H:Ge(001)-2×1, band of the bend of GeH bonded to two Ge (the higher in wavenumber of 2 such; one mode per cell) at the reacting site after the step H* + H* → H2(g) (with both atoms from the first of two neighbouring top atoms that aren't dimerised (GeH-H and GeH-H); each site atom also has an outer H), 2.6 nm² cell | DFT (PBEsol) (remark: not checked against measurements; the product may have lower forms; rough, from few k-points) | infrared intensity (per cell, summed over both in-plane directions) 920 km/mol
COOH(ads) → CO(ads) + OH(ads) on Mo(110) | harmonic transition-state theory on optB88-vdW//rev-vdW-DF2 (remark: the same calculation in rev-vdW-DF2 missed its lab check on barriers) | log10 of the forward rate constant in s⁻¹ (200 °C) 9.9 | log10 of the forward rate constant in s⁻¹ (300 °C) 10.4 | log10 of the forward rate constant in s⁻¹ (400 °C) 10.8 | log10 of the backward rate constant in s⁻¹ (300 °C, per site at unit coverages) -1.5
gas-phase reaction Zn(nPr)2 → Zn(nPr) + nPr | ωB97M(2)//PBE0-D3(BJ) (remark: the same calculation in ωB97M-V missed its lab check) | bond dissociation enthalpy at 298 K 290.3 kJ/mol
cubic In<sub>2</sub>O<sub>3</sub>, (Ga<sub>In</sub> + V<sub>In</sub>) complex, charge 0, spin 1/2, on the In site with 6 O at a mean 2.19 Å and the In site with 6 O at a mean 2.19 Å, about C1 symmetry, nucleus: O with 4 In at 2.17 to 2.23 Å, 3.6 Å from the atom with the most spin | HSE06 hybrid DFT | net p spin on the atom (in its PAW sphere) 0.015 electrons
Zr-doped rutile TiO<sub>2</sub> (3 Zr replacing Ti in 8 formula units), one quasi-random cell, stress-free, space group Cm, the ideal rutile cell's axes a ≤ b | r2SCAN+rVV10 (remark: not checked against measurements) | lattice constant a 4.696 Å | lattice constant b 4.701 Å | lattice constant c 3.068 Å | volume per formula unit 33.86 Å³ | largest deviation of a cell angle from 90° 0.2 degrees
amorphous TiO2, reaction Ti-O + NH3 → Ti-NH2 + H-O of one molecule with one Ti-O bond, lowest found in a search over such bonds | rev-vdW-DF2 on r2SCAN+rVV10 geometries (remark: barely checked against measurements; a learned potential made the glass; probably about 0.2 eV too low, to judge by coupled cluster on molecules; the search is unsure in glasses with a metal; the attacked bond doesn't fully break) | transition-state energy (relative to the free gas and the empty glass) 0.67 eV
β-Si3N4(0001) with 6.0 NH2 and 6.0 NH per nm², surface N atom (bonded to 2 Si, and to Hf of the adsorbate; 1.5 Å below the adsorbate-free surface's top heavy atom) beside the adsorbed product of the step N-HfCl3* + NH3 → N-HfCl2(NH2)* + HCl (earlier: HfCl4 binds at N-H and loses Cl as HCl), coverage 0.67 per nm² | r2SCAN ΔSCF on r2SCAN+rVV10 geometries (remark: its lab check passed, but had no case like this; the product may have lower forms) | core-level N 1s binding energy (from the vacuum level of the adsorbate-free surface, calibrated to one measured line) 399.78 eV | core-level N 1s binding-energy shift (relative to the substrate's own line) -0.64 eV | initial-state part of the N 1s shift (relative to the substrate's own line) -0.51 eV | final-state (screening) part of the N 1s shift (relative to the substrate's own line) -0.13 eV
bare amorphous InGaZnO4, C atom (bonded to 2 H, C and Ga; one of 2 alike) of intact adsorbed GaEt3, coverage 0.86 per nm² | HSE06 ΔSCF on r2SCAN+rVV10 geometries (remark: its lab check passed, but had no case like this; one small patch, and a learned potential made the glass; partly dissociated, with a bond stretched by over 18%; at best metastable, as a reacted form is lower) | core-level C 1s binding energy (from the vacuum level of the adsorbate-free surface, calibrated to one measured line) 289.64 eV
LaIrIn2 in Cmcm, r2SCAN structure, axes a < c < b | LAK | ballistic conductance per area (across the (111) plane) 0.404 ×10¹⁵ S/m²
MoSi<sub>2</sub> in I4/mmm, No. 139, point defect Cu<sub>Si</sub> | PBEsol + defect scattering theory (remark: not checked against measurements; only the initial slope, as a whole at.% may add far less; may not be converged with the cell's size) | residual resistivity in the dilute limit (averaged over directions) 82.2 μΩ cm per at.%
In-doped wurtzite ZnO with In on 4.17% of cation sites and charge-compensating vacancies on 2.08% of cation sites, stress-free, one quasi-random Zn45In2O48 cell, uniform polarization reversal through the layered hexagonal structure | DFT (PBEsol) (remark: not checked against measurements) | switching barrier 98.3 meV per formula unit | energy of the reversed state relative to the start, with the dopants left in place -1.0 meV per formula unit | spontaneous polarization (half the charge switched along c) 82.9 μC/cm²
Al_Ta in the TaN(001)/m-HfO<sub>2</sub>(001)/TaN(001) stack, in the electrode's outer plane at interface 1, at a site bonded to 4 N + 1 O, 7.5×10¹³ per cm² | r2SCAN meta-GGA (remark: one site in one model; includes a wider rearrangement of the stack; not checked against measurements) | formation energy at the electrode's Fermi level (against fcc Al and bcc Ta) -0.14 eV